Calculated properties

Within PBE+D3(BJ), Sb2O3 (P-3m1) is found to have a conduction-band effective mass of 0.22 m_e. TiSiC2 (Cm) (+1.6% biaxial strain in the (001) plane) was studied in DFT (LDA) (remark: doubtful), where its conduction-band effective mass equals 1.49 m_e. Within DFT (LDA), SrPbZr2O6 (Pmm2) (+0.8% biaxial strain in the (010) plane) (remark: doubtful) is found to have a conduction-band effective mass of 1.35 m_e. CaH₁₂O₆Br₂ (P321) was studied in vdW-DF-cx, where its conduction-band effective mass equals 0.40 m_e. Within r2SCAN+rVV10, TiSiO₄ (P6₃mc) is found to have a conduction-band effective mass of 2.92 m_e. Within DFT-PBEsol, a 2D sheet of Sn₂BiPCl₂ is found to have a conduction-band effective mass of 0.09 m_e. Within rev-vdW-DF2, WMoSTe₃ (P3m1) (remark: doubtful) is found to have a conduction-band effective mass of 0.59 m_e. CdInAlO4 (R3m) (+1.5% biaxial strain in the (0001) plane) was studied in DFT-PBEsol, where its conduction-band effective mass equals 0.21 m_e. Within rev-vdW-DF2, Sc₂InGaO₆ (P3̄m1) (under biaxial strain of -1.6% in the (0001) plane) is found to have a conduction-band effective mass of 0.30 m_e. Within DFT-r2SCAN, Ba₂CaHf₃O₉ (Cmmm) is found to have a conduction-band effective mass of 0.49 m_e. Within DFT-PBE, a 2D sheet of ordered Sn₀.₅Ge₀.₅Se (in-plane strain: +2%, biaxial) (remark: doubtful) is found to have a conduction-band effective mass of 0.19 m_e. MgCd2Zn3O6 (Cm) (+1.2% biaxial strain in the (100) plane) was studied in DFT (LDA), where its conduction-band effective mass equals 0.11 m_e. Within SCAN, RbLaHf₂S₆ (P4/mmm) is found to have a conduction-band effective mass of 0.28 m_e. TiGeO₄ (P4̄2₁m) was studied in PBE+U, where its conduction-band effective mass equals 1.48 m_e. ScIn₃Ga₂N₆ (Cm) (lattice fixed to that of ScIn₃Al₂N₆) was studied in SCAN, where its conduction-band effective mass equals 0.15 m_e. Within DFT-PBEsol, GaCl₂ (Pnna) (under biaxial strain of +1.5% in the (001) plane) is found to have a conduction-band effective mass of 1.04 m_e.